{"formula": "Ge", "case": "defect pair of the F interstitial and a monovacancy, at the measured lattice, charge -2, spin 1/2, about C1 symmetry, nucleus: Ge with 3 Ge at 2.46 to 2.52 Å and 1 F at 2.60 Å, with the most spin", "xc": "r²SCAN on HSE06 geometries", "remark": "probably depends on the cell's size; sensitive to the k-mesh; the isotropic part lacks core polarization", "isotropic ⁷³Ge hyperfine coupling a [MHz]": -208, "axial ⁷³Ge hyperfine coupling b (A∥ = a + 2b) [MHz]": -9.06}
{"formula": "zinc-blende Si0.5Ge0.5", "case": "defect pair of a Si vacancy defect and Si-site B, an ordered alloy, charge -1, spin 1, about Cs symmetry, nucleus: Ge with 3 Si at 2.42 Å, with the most spin", "xc": "PBEsol on HSE06 geometries", "remark": "the isotropic part lacks core polarization", "isotropic ⁷³Ge hyperfine coupling a [MHz]": -84.9, "axial ⁷³Ge hyperfine coupling b (A∥ = a + 2b) [MHz]": -5.00}
{"formula": "rutile GeO2", "case": "O vacancy defect, charge +1, spin 1/2, about C2v symmetry, nucleus: Ge with 5 O at 1.82 to 1.90 Å, with the most spin, mean of 2 alike", "xc": "r²SCAN on HSE06 geometries", "remark": "this charge is never the stable one; the isotropic part lacks core polarization", "isotropic ⁷³Ge hyperfine coupling a [MHz]": -188, "axial ⁷³Ge hyperfine coupling b (A∥ = a + 2b) [MHz]": -6.35}